gaseous Fe(C5H4SiMe3)2 (C5H4SiMe3 has SMILES C[Si](C)(C)c1cc[cH-]c1), from the crystalline phase in P21/c with Z_prim = 2
functional: rev-vdW-DF2
smallest harmonic vibrational wavenumber ν̃_min: 15 cm⁻¹